Computed values

## BiSnCu [F-43m]
PBEsol+D3(BJ) results
elastic constant C11: 126.6 GPa
elastic constant C12: 57.10 GPa
elastic constant C44: -0.12 GPa